| crystal | symmetry | method | result |
|---|---|---|---|
| LiMg₂GaSe₄ | I-42m, no. 121 | r²SCAN+rVV10 | bulk modulus 45 GPa |
| FeIr₅ | Cmmm, no. 65 | r²SCAN, from the optical spectrum | plasma energy of the free electrons 4.53 eV |